DFT results

We ran r2SCAN meta-GGA on Sr2Pd3ZnSb4 [P-4m2, No. 115] and found that its mean Bader basin volume (Sr) is 19.8 Å³, its mean Bader basin volume (Pd) is 23.0 Å³, its mean Bader basin volume (Zn) is 17.1 Å³ and its mean Bader basin volume (Sb) is 27.8 Å³.